Calculations on the (001) face of orthorhombic nickel(II) arsenate (on: anion) with r2SCAN+U yield an adsorption energy of atomic hydrogen on a surface anion of -0.47 eV.
With r2SCAN+U, we obtain for the (011) face of MoSr2O5 [P1, no. 1] an adsorption energy of atomic hydrogen on a surface anion of -0.41 eV.
With r2SCAN+U, we obtain for the (110) surface of SrNdCoO4 [I4mm] an adsorption energy of atomic hydrogen on a surface anion of -1.83 eV.
With r2SCAN+U with 1.7 eV on Mo, we obtain for the (010) face of Mo2LiO4 [Imma, no. 74] (on: anion, u: Mo 1.7) an adsorption energy of atomic hydrogen on a surface anion of -0.20 eV.
With r2SCAN+U, we obtain for the (111) face of WTiCa2O6 [P21/c, no. 14] an adsorption energy of atomic hydrogen on a surface anion of -0.05 eV.
With DFT-r2SCAN, we obtain for the (0001) face of Ir2LaO6 [P-31m, no. 162] an adsorption energy of atomic hydrogen on a surface anion of -1.17 eV.
Calculations on the (001) face of FeTiO3 (iron(II) titanate) [P-1, no. 2] with r2SCAN+U yield an adsorption energy of atomic hydrogen on a surface anion of 0.76 eV.
With r2SCAN+U, we obtain for the (011) face of NiCa2TeO6 [P21/c, no. 14] an adsorption energy of atomic hydrogen on a surface anion of -0.43 eV.